Calculated properties

According to HSE06 + Boltzmann transport with a constant mean free path, Al5Mo in R-3c (r2SCAN structure) (remark: the same calculation in r2SCAN missed its lab check) has an ordinary Hall coefficient R0 at 295 K in a weak field parallel to a (negative for electron-like carriers) of -4.25 ×10⁻¹⁰ m³/C, a low-field ordinary Hall coeff. (295 K, B ∥ c, n-type negative) of -3.97 ×10⁻¹⁰ m³/C and a direction-averaged initial slope dρ_H/dB of the ordinary Hall resistivity at 295 K (negative if electron-like) of -4.16 ×10⁻¹⁰ m³/C.

According to r2SCAN+rVV10//rev-vdW-DF2, the reaction Ru(dmbd)(CO)3* + O* → Ru(CH3C(CH2)C(CH2)CH2)(CO)3* + OH* on Ru(10-15) (dmbd: 2,3-dimethylbutadiene) (remark: the same calculation in rev-vdW-DF2 missed its lab check; the barrier may be too low, as DFT didn't follow the whole path; a much lower path may exist) has a barrier height from the separately adsorbed reactants of 2.31 eV.

According to HSE06 + Boltzmann transport with a constant mean free path, Laves phase CsBi2 in Fd-3m (r2SCAN structure) (remark: the same calculation in r2SCAN missed its lab check; without dispersion, so weakly bound layers or chains may lie too far apart) has a single-band carrier concentration at 295 K from the absolute value of the mean RH of 14.5 ×10²² cm⁻³ and a Hall-effect mobility at 295 K per nm of carrier mean free path of 0.277 cm² V⁻¹ s⁻¹.

At the PBEsol on r2SCAN+rVV10 geometries level, a wurtzite Al0.67Sc0.33N(0001) film sandwiched between Ir-terminated IrAl(001) electrodes under short-circuit conditions (8 cation planes thick, ordered alloy with zigzag chains of the rarer cation, CsCl-type IrAl strained to fit the film, abrupt single-domain model) (remark: the same calculation in r2SCAN+rVV10 missed its lab check; the electrode is strained by up to 5.7%; includes any change in the interface's bonding) shows an electron barrier change ΔΦn upon polarization switching (away from the electrode minus toward it) of 0.41 eV.

At the transition-state theory on rev-vdW-DF2//r2SCAN+rVV10 level, Hf(NO3)4 adsorbed on a full inhibitor layer of aniline (bound by aniline → C6H6N* + ½ H2; 2.0 per nm²), less one molecule per cell, on clean W(110) surface (1.48 nm² cell) (remark: not checked against measurements; the adsorbed precursor is ionized, so this holds only at about one per cell; with estimated vibrations) shows an Arrhenius activation energy for molecular desorption (250 °C) of 0.67 eV, a 150 °C rate constant for desorption as the intact molecule, as log10(k/s⁻¹) of 9.7, a 250 °C rate constant for desorption as the intact molecule, as log10(k/s⁻¹) of 11.2 and a 350 °C rate constant for desorption as the intact molecule, as log10(k/s⁻¹) of 12.2.

At the RPBE//rev-vdW-DF2 level, PF3 adsorbed on the Al/Rh-terminated RhAl(110) surface (remark: the same calculation in rev-vdW-DF2 missed its lab check on binding energies) shows a ΔG_ads (harmonic approximation, 200 °C, 10 Pa) of 0.08 eV, a ΔG_ads (harmonic approximation, 300 °C, 10 Pa) of 0.33 eV and a ΔG_ads (harmonic approximation, 400 °C, 10 Pa) of 0.58 eV.

According to DFT-r2SCAN, a Zn atom (neighbours O at 1.92, 1.93, 1.94 and 1.99 Å; nearest metal Ga at 3.01 Å; 4.82 Å from the defect) at an O vacancy (charge +1; the missing O was bonded to 2 Ga and 1 Zn; nearest metals Zn at 1.8 Å, Ga at 1.9 Å, Ga at 2.3 Å, Ga at 2.9 Å and Ga at 3.6 Å) in amorphous InGaZnO_x (In/Ga/Zn molar ratio 1/2/1) (remark: a learned potential made the glass; this form is never the stable one in HSE06) has a site-projected s spin magnetisation (PAW sphere) of 0.003 electrons, a p component of the local spin magnetization in the PAW sphere of 0.003 electrons and a net spin of d character in the atom's projector augmented-wave sphere of 0.003 electrons.

At the HSE06 on r2SCAN geometries level, an O atom (bonded to 2 In and 1 Zn; 3.71 Å from the defect) at an O vacancy holding one H (charge +1; as H on metal; the missing O was bonded to 2 In and 1 Zn; nearest metals In at 1.9 Å, In at 2.2 Å, Zn at 3.0 Å, Ga at 3.2 Å and In at 3.7 Å) in amorphous InGaZnO_x (In/Ga/Zn molar ratio 3/1/1) (remark: such values missed their lab check; a learned potential made the glass; includes a lasting rearrangement of the glass) shows a C_Q (e²qQ/h) of ¹⁷O of 4.63 MHz.

At the r2SCAN+rVV10 level, a single WSe2 sheet on a polar monolayer Ga2Se3 substrate of the α-In2Se3 structure type (2×2 on √3×√3 cells, rotated by 30°, the polar layer strained to fit, the polar layer's dipole away from WSe2, which lies on its sixfold side) (remark: not checked against measurements) shows a valence-band offset ΔEv (WSe2 minus polar layer) of 1.035 eV, a valence band edge Ev of WSe2 referenced to the vacuum level beneath the polar layer of -4.175 eV, a conduction band offset of WSe2 relative to the polar layer of 1.260 eV and a WSe2 CB edge vs. vacuum below the polar layer of -2.477 eV.

At the rev-vdW-DF2 level, the elementary step CH3CH2CH2* → CH3CHCH2* + H* on the Al-terminated (110) surface of γ-TiAl shows a r(C···H) of the scissile bond in the transition structure of 1.53 Å, an abs(ν_imag) at the TS, rigid slab of 1013 cm-1, a net Bader charge of the adsorbate at the transition state of -0.89 e and a zero-point energy contribution to the forward activation barrier of -0.17 eV.

At the DFT-r2SCAN level, a vacancy–Sn defect pair (V_O–Sn_Ga) in InGaZnO4 in P2/m (with its cations ordered, on the O site with 1 Ga + 3 In neighbours at a mean 2.15 Å, net spin 0 μB at charge +3 and 1 μB at charge +2, in a metastable form at charge +2) (remark: one charge is never the lowest (negative U); the pair isn't bound at some charges; one vibration describes it poorly; from an extrapolated curve; such barriers missed their lab check, and real ones can be far lower) shows a classical thermal barrier for electron capture from the 1D configuration-coordinate model, starting charge state +3 of 0.00 eV, an electron capture barrier from Marcus theory (initial charge state +3) of 0.00 eV and a Marcus hole-capture barrier, q = +2 of 0.08 eV.

According to DFT-HSE06, the Cr interstitial in ordered Hf0.5Zr0.5O2 in Cmmm (remark: a lower state may be missing; less sure for a partly filled d or f shell; the host's gap may be too narrow; this method missed its lab check) has a (+1/0) CTL above the VBM of 5.16 eV and a (+1/0) CTL below the CBM of 0.16 eV.

According to rev-vdW-DF2, the elementary step Mo(PF2)(PF3)* + * → Mo(PF3)* + PF2* on Mo(110) (remark: this method puts whole depositions too far uphill) has an energy of reaction with all species adsorbed separately of 0.04 eV.

According to DFT-HSE06, (Mg, Nb)-codoped w-GaN with Mg on 33.3% and Nb on 16.7% of cation sites (stress-free, one quasi-random Ga24Mg16Nb8N48 cell) (remark: not checked against measurements) has a thickness-mode electromechanical coupling coefficient kt² of 9.8 %.

At the PBEsol ΔSCF on r2SCAN+rVV10 geometries level, a surface O atom (bonded to H and 2 Al; donating an H bond to O; 2.5 Å below the adsorbate-free surface's top heavy atom) beside intact adsorbed InCl3 on OH-terminated amorphous Al2O3 (7.2 OH nm⁻²) (coverage 0.90 per nm²) (remark: its lab check passed, but had no case like this; one small patch, and a learned potential made the glass; the surface is metastable, as it has a lower form; a bond of the surface opens) shows an O 1s BE (vs. E_vac of the adsorbate-free surface, one-point calibration to experiment) of 537.80 eV and a ΔBE(O 1s) vs. the substrate peak of 1.76 eV.

At the r2SCAN-D4//ωB97X-D3(BJ) level, electron-impact ion-pair formation from gas-phase WOF4 giving WF4⁺ and O⁻ (remark: not checked against measurements) shows a thermodynamic threshold (T = 0 K) of 14.73 eV.

According to ωB97M-V//ωB97X-D3(BJ), the gas-phase dissociative electron attachment e⁻ + InMe(dmp) → In(dmp) + CH3⁻ (dmp: 3-dimethylaminopropyl) (remark: not checked against measurements) has a thermodynamic threshold (T = 0 K) of 1.25 eV.

According to r2SCAN+rVV10, wurtzite GaN with Lu on 25% of the cation sites (stress-free, one quasi-random Ga36Lu12N48 cell) (remark: not checked against measurements) has a thickness-mode electromechanical coupling coefficient kt² of 7.6 %.

According to one-shot HSE06 on r2SCAN+rVV10 orbitals and geometries, a Pbcn ZrO2 (001) slab in vacuum (4 cation layers) (indexed on a 5.0 × 5.6 × 5.2 Å cell, bare) (remark: not checked against measurements; the Pbcn crystal isn't quite a minimum; the film left that phase as it relaxed, and what it became depends on the search; the k-mesh can miss a band edge) has an average ionization potential of the two surfaces of 7.98 eV, a depth of the conduction band minimum below the vacuum level, averaged over both faces of 2.29 eV and a computed VBM–CBM gap (counting any surface states) of 5.69 eV.

According to r2SCAN+rVV10, benzotriazole adsorbed on hydroxylated anatase TiO2(001), with 4.7 terminal OH per nm² (coverage 0.78 per nm², intact) (remark: the real surface's reconstruction is left out) has a deformation energy of the surface of 0.49 eV, an adsorbate preparation energy of 0.04 eV, an interaction energy (E_int) of the distorted fragments, adsorbate and surface of -1.66 eV and an E_ads,nl (nonlocal dispersion part of the adsorption energy) of -0.42 eV.

At the a mean-field microkinetic model on optB88-vdW//rev-vdW-DF2 (worse than guessing on published processes) level, ABC-type thermal Rh ALD on Rh(111) (A = Rh(hfac)(CO)2, B = NH3, C = H2) (doses: 10 Pa for 2 s then 100 Pa for 10 s then 100 Pa for 10 s, with 5 s purges, hfac: hexafluoroacetylacetonate) (remark: this model missed its lab check; the model has no sink for the precursor's carbon, so any that stays limits growth; self-limited growth) shows a net growth per cycle (GPC) of Rh at 200 °C of 2.3 atoms/nm², a net growth per cycle (GPC) of Rh at 300 °C of 3.3 atoms/nm² and a net growth per cycle (GPC) of Rh at 400 °C of 2.9 atoms/nm².

According to r2SCAN+rVV10, one Al adatom on free-standing monolayer h-BN with a tetravacancy (one N and its three neighbours removed) with O substituted at all 6 rim sites (where it lands) has a Bader charge of Al of 0.18 e, a Hirshfeld-partitioned spin magnetization on Al of 0.70 Bohr magnetons, a total spin moment of the cell of 1 Bohr magnetons and a minimum Al–O separation of 2.44 Å.

According to r2SCAN+rVV10, the anatase polymorph of TiO2 doped substitutionally with 1 N (for O) and interstitially with 1 H per 8 formula units (lowest arrangement found, stress-free, space group Cm) (remark: not checked against measurements) has an average length of the bonds to titanium of 1.952 Å, an effective coordination number of Ti of 5.9, an average length of the bonds to hydrogen of 1.027 Å and an effective coordination number of H of 1.

According to DFT-r2SCAN, an extra Tl atom in amorphous SiO2 (charge +1, Fermi level at mid-gap, mean over cells' lowest sites) (remark: not checked against measurements; a learned potential made the glass) has a dissolution energy relative to bulk Tl of -0.13 eV and an insertion energy relative to an isolated Tl atom of -2.21 eV.